hydroxylated α-cristobalite SiO2(101) (single silanols, 4.9 OH/nm²), C atom (in C2H7NSSb; bonded to 3 H and N; one of 2 alike) of the adsorbed product of the step O-Sb(NMe2)2* + H2S → O-Sb(NMe2)(SH)* + HNMe2 (earlier: Sb(NMe2)3 binds at O-H and loses NMe2 as HNMe2), adsorbate coverage of 0.61 per nm² | HSE06 ΔSCF on r2SCAN+rVV10 geometries (remark: its lab check passed, but had no case like this; the product may have lower forms; less sure, as electrons probably drifted into a level that the hole pulls down) | core-level C 1s binding energy (from the vacuum level of the adsorbate-free surface, calibrated to one measured line) 291.45 eV